a Si dangling bond (backed by three C) with Al in place of the Si near the interface of SiO2 on the polar faces of 4H-SiC, 0.8 Å into the 4H-SiC from interface 1, the Si face, (0001), of 4H-SiC against SiO2 by HISS (remark: one site in one model; a hybrid's energy for a metal is a doubtful reference; not checked against measurements) -> passivation reaction energy (negative if exothermic) exchanging atoms with fcc Al and Si (Fermi level at mid-gap of 4H-SiC) -0.94 eV